First-principles data

formula & space group & case & theory & remark & result \\
\hline
polar orthorhombic (Pca21) Hf0.5Zr0.5O2 with Y on 12.5% of the cation sites and W on 6.25% of the cation sites & - & stress-free, one quasi-random Hf13Zr13Y4W2O64 cell & LDA & not checked against measurements & computed band gap (counting any defect levels) 2.4 eV \\
amorphous In-Ga-Zn oxide (In:Ga:Zn = 10:1:1) & - & In atom (bonded to 5 O; 2.57 Å from the defect) at interstitial H (charge -1; as a hydroxyl; nearest metals Zn at 2.3 Å, Ga at 2.4 Å, In at 2.6 Å, In at 2.6 Å and In at 2.9 Å) & r2SCAN & such values missed their lab check, which had only other elements; a learned potential made the glass; it may ionize in a larger cell; metals trap two of the electrons, and in HSE06 such forms are almost never as stable as charge +1; includes a lasting rearrangement of the glass & quadrupole coupling C_Q of ¹¹⁵In 278 MHz; field-gradient asymmetry η 0.88 \\
CuAl$_{2}$ & I4/mcm, tetragonal & interstitial hydrogen (H$_{\mathrm{i}}$) diffusion & r2SCAN & not checked against measurements; in at least one functional the barrier is too small to resolve & migration barrier for diffusion in three dimensions (without zero-point energy) 0.57 eV; migration barrier for diffusion in three dimensions (with zero-point energy) 0.50 eV \\
hydroxylated monoclinic ZrO$_{2}$($\bar{1}$11) surface (4.5 bridging OH/nm²) & - & N atom (in C9H17N2Zr; bonded to 2 C and Zr, and to Zr of the surface; one of 2 alike) of the adsorbed product of the step O-H* + ZrCp(NMe2)3 → O-Zr(C5H5)(NMe2)2* + HNMe2, coverage 0.75 per nm² & HSE06 ΔSCF on r2SCAN+rVV10 geometries & its lab check passed, but had no case like this; the product may have lower forms & core-level N 1s binding energy (from the vacuum level of the adsorbate-free surface, calibrated to one measured line) 402.69 eV \\
N at the Σ9 (221)[1-10] symmetric tilt grain boundary in bcc Mo & - & one solute atom per 0.89 nm² & PBEsol & only its sign in r2SCAN was checked against measurements & Rice-Wang change in the work of separation per solute atom (negative if embrittling) (solute left where the cleavage finds it) 0.03 eV \\
Ru(CO)$_{2}$⁻ formation by electron attachment to gas-phase RuI(CO)$_{2}$ with loss of a neutral iodine atom & - & - & r2SCAN-D4//ωB97X-D3(BJ) & not checked against measurements & thermochemical threshold energy at 0 K 1.45 eV \\
amorphous InGaZnO4 (cooled at 3 K/ps) & - & O atom (bonded to 2 Ga and 1 Zn at 1.84 to 1.95 Å), defect-free, quenched sample 5 & r2SCAN & such values missed their lab check; a learned potential made the glass & quadrupole coupling C_Q of ¹⁷O 5.84 MHz; field-gradient asymmetry η 0.51 \\
gas-phase dissociative ionization e⁻ + BMe2(OH) → BMe(OH)⁺ + CH3 + 2 e⁻ & - & - & ωB97M-V//ωB97X-D3(BJ) & not checked against measurements & thermochemical threshold energy at 0 K 10.50 eV \\
interstitially incorporated Ru in amorphous Zn$_{2}$SiO$_{4}$ & - & mean over cells' lowest sites & r2SCAN & not checked against measurements; a learned potential made the glass; charge or spin leaves the guest in some cells; inside a band & transition level above valence band (0/-1) 3.10 eV \\
gas-phase dissociation (SiMeCl2)2⁺ → CH3SiCl2SiCl2 + CH3⁺ & - & parent molecule: 1,1,2,2-tetrachloro-1,2-dimethyldisilane & ωB97M-V//ωB97X-D3(BJ) & not checked against measurements & dissociation energy at 0 K 4.53 eV \\
nitrided SiO2 on 4H-SiC(11-20) & - & N atom (bonded to 3 Si at 1.76 to 1.79 Å; 1.8 Å from the defect's centre; 0.9 Å into the 4H-SiC from the interface) at a Si dangling bond (backed by two C and one N) (charge 0; spin moment 1 μB; 0.7 Å into the 4H-SiC from the interface) in a stack & HSE06 ΔSCF & atoms' shifts narrowly missed their lab check; one small model of the interface; the mean of any spin-split line & core-level N 1s binding energy (from the valence band maximum of 4H-SiC, calibrated to one measured line) 396.04 eV \\
diamond-cubic Ge & Fd-3m & vacancy of Ge next to interstitial O, in its lowest form at each charge & r2SCAN & - & relaxation volume (charge -1, Fermi level at the valence band top) -10.7 Å³; relaxation volume (charge -1, Fermi level at the conduction band bottom) -18.1 Å³; slope of the formation energy with tensile biaxial strain in the (001) plane (charge -1, Fermi level at the valence band top, minimum over orientations) -3 meV/%; slope of the formation energy with tensile biaxial strain in the (001) plane (charge -1, Fermi level at the valence band top, maximum over orientations) 192 meV/%; slope of the formation energy with tensile strain under uniaxial stress along [110] (charge -1, Fermi level at the valence band top, minimum over orientations) -1 meV/%; slope of the formation energy with tensile strain under uniaxial stress along [110] (charge -1, Fermi level at the valence band top, maximum over orientations) 132 meV/% \\
gaseous Co(OMe) & - & name: methoxocobalt & B2GP-PLYP-D3(BJ)//ωB97X-D3(BJ) & a ground state's spin is unsure & electronic energy of the quintet relative to the triplet -0.05 eV \\
atomic O on the Si-terminated tetragonal MoSi2(112) surface & - & the most weakly bound atom of an adsorbed layer of 4.8 O atoms/nm² (4 per cell), with the others left on the surface, most stable site & rev-vdW-DF2 & - & height of O above the clean surface's top atoms 0.52 Å; distance from O to the nearest Si 1.73 Å; distance from O to the nearest other O of the layer 2.71 Å; Bader charge of O -1.54 e \\
a free-standing (001) film of 6 cation layers cut from polar orthorhombic (Pca21) HfO2 & - & polar axis c, with 2 H2O taken up on each face and 1 × (H⁺ taken off on the positive face and H⁺ added on the negative face) per 26 Å² cell & r2SCAN+rVV10 & not checked against measurements & surface stress along the cell's 5.01 Å edge (positive if tensile) 0.02 N/m; surface stress perpendicular to the cell's 5.01 Å edge (positive if tensile) -1.37 N/m; magnitude of the shear surface stress along the cell's 5.01 Å edge 0.42 N/m \\
surface reaction Al(CH$_{3}$CH(CH$_{2}$)CH$_{3}$)2(ads) + TaF$_{5}$(ads) → Al(CH$_{3}$CH(CH$_{2}$)CH$_{3}$)2F(ads) + TaF$_{4}$(ads) on Al-terminated Al$_{3}$Ta(110) & - & - & RPBE//rev-vdW-DF2 & this method puts whole depositions too far uphill & reaction energy (each species adsorbed separately) -0.90 eV \\
aqueous WO$_{2}$(OH)-OWO$_{2}$OH + F⁻ reaction (W–O cleavage, WO$_{3}$ cluster model) & - & 3 further explicit waters, etchant at 1 mol/L, a path on which the metal first binds the new group & B3LYP-D4/C-PCM & this method missed its lab check; the metal has fewer neighbors than in many solids, so may react far more easily than its film; the metal may hold too few waters; ωB97M-V's barriers on metals are below measured ones; forms with a further bridge, which can be much lower, were left out & Gibbs energy rise at 25 °C (between the two points that set ωB97M-V's barrier) 36.0 kJ/mol \\
Ru on the Al site at the Σ3 (112)[1$\bar{1}$0] symmetric tilt grain boundary of CsCl-type RuAl & - & 1.15 solute atoms per nm² & r2SCAN + Landauer transport & this method missed its lab check on pure metals' clean boundaries; may not be converged & specific resistance added to the clean boundary's 0.176 fΩ m²; specific resistance 0.831 fΩ m²; mean electron reflection probability 53.1 %; Landauer conductance per area 0.6389 ×10¹⁵ S/m² \\
gas-phase reaction BMe3(NHMe2) → BMe3 + HNMe2 & - & - & a collision-limit estimate on PBE0-D3(BJ) & not checked against measurements & log10 of an upper bound on the high-pressure rate constant in s⁻¹ (200 °C) 11.4; log10 of an upper bound on the high-pressure rate constant in s⁻¹ (300 °C) 12.8 \\
elementary step CH$_{3}$C(C)O* + * → CH$_{2}$C(C)O* + H* on Ru(10$\bar{1}$5) & - & - & harmonic transition-state theory on rev-vdW-DF2 & this method missed its lab check on barriers & log10 of the forward rate constant in s⁻¹ (200 °C) 10.3; log10 of the forward rate constant in s⁻¹ (300 °C) 10.7; log10 of the forward rate constant in s⁻¹ (400 °C) 10.9; log10 of the backward rate constant in s⁻¹ (300 °C, per site at unit coverages) 7.0 \\
the gas-phase ion-pair formation e⁻ + NiH(acac) → Ni(acac)⁺ + H⁻ + e⁻ & - & acac: acetylacetonato & PBE0-D3(BJ)//ωB97X-D3(BJ) & not checked against measurements & thermochemical threshold energy at 0 K 8.88 eV \\
amorphous In-Ga-Zn oxide (In:Ga:Zn = 3:1:2) & - & O atom (bonded to 2 In and 2 Zn; 2.77 Å from the defect) at an O vacancy holding two H (charge 0; as two H on metals; the missing O was bonded to 4 In; nearest metals In at 1.9 Å, In at 2.2 Å, In at 2.4 Å, In at 2.4 Å and Ga at 3.4 Å) & r2SCAN & not checked against measurements; a learned potential made the glass; with the core hole its sign may differ & initial-state O 1s binding-energy shift (relative to its element's mean in the defect-free film) 0.39 eV; initial-state O 1s binding-energy shift (relative to the same atom without the defect) 0.07 eV \\
InAl7N8 & Cm & Mn on Al's site, an ordered alloy, on the 4b site with 4 N neighbours at a mean 1.90 Å & DD-RSH-CAM & this method missed its lab check & lowest stable charge -1 e \\
YPdZn & Pnma, orthorhombic & r2SCAN structure, axes b < a < c & PBEsol + Boltzmann transport with a constant mean free path & the same calculation in r2SCAN missed its lab check; so anisotropic that a polycrystal's value can lie far from the mean & apparent carrier density from the size of the mean Hall coefficient at 295 K 3.42 ×10²² cm⁻³; Hall mobility at 295 K per nm of mean free path 1.16 cm²/(V s) \\
formation of NH$_{2}$* and HCl* from NH$_{3}$* and Cl* on the silicon-terminated TiSi(210) surface (indexed with b < c < a) & - & - & r2SCAN+rVV10//rev-vdW-DF2 & not checked against measurements & reaction energy (each species adsorbed separately) 1.53 eV \\
TiN(001)/a-ZrO$_{2}$/TiN(001) (+5.2 O/nm²) & - & mean line of the regular Ti atoms inside the electrode in a stack & PBEsol ΔSCF on r2SCAN geometries & one small model of the interface & core-level Ti 2p3/2 binding energy (from the Fermi level, calibrated to one measured line) 455.53 eV \\
F-43m phase of InAs with Si-for-In substitution at 6.25% of the In positions (doping level 1.1×10²¹ cm⁻³) & - & periodic array of neutral dopants, at the undoped r2SCAN+rVV10 lattice, no spin-orbit coupling & TASK on r2SCAN geometries & not checked against measurements & Fermi level above the conduction band edge (undoped host with as many electrons in rigid bands) 1.391 eV; density of states at the Fermi level (undoped host with as many electrons in rigid bands) 5.5e+21 per eV per cm³ \\
gas-phase reaction e + RuO$_{2}$F$_{2}$ → RuO$_{2}$F + F⁺ + 2e & - & - & r2SCAN-D4//ωB97X-D3(BJ) & not checked against measurements & thermochemical threshold energy at 0 K 20.89 eV \\
dissociation of Al(CH$_{3}$CH(CH$_{2}$)CH$_{3}$)2(Me-amd)* into Al(CH$_{3}$CH(CH$_{2}$)CH$_{3}$)2* and Me-amd* on Al/Rh-terminated RhAl(110) & - & Me-amd: N,N'-dimethylacetamidinate & rev-vdW-DF2 & this method puts whole depositions too far uphill & reaction energy (each species adsorbed separately) -0.13 eV \\
gas-phase reaction Al(CH3)Br2 → AlBr2 + CH3 & - & - & ωB97M-V//PBE0-D3(BJ) & not checked against measurements & reaction enthalpy at 298 K 350.7 kJ/mol \\
Sr$_{2}$GeN$_{2}$ & Cmce, orthorhombic & r2SCAN structure, axes a < b < c & LAK & its Fermi surface is small, so slight doping could change this greatly & mean Fermi velocity 3.24 ×10⁵ m/s \\
fcc Cu(111)/rocksalt ZrN(001)/fcc Cu(111) heterostructure with a ZrN thickness of 4 atomic planes & - & listed from the bottom up, matched at 15:8:15 surface cells, strained by up to 1.7%, close-packed rows parallel, the two leads aligned & LAK + Landauer transport & the same calculation in r2SCAN missed its lab check on sharp joins of pure metals; an idealized interface & specific resistance 3.41 fΩ m²; mean electron reflection probability 79.2 %; Landauer conductance per area 0.2322 ×10¹⁵ S/m² \\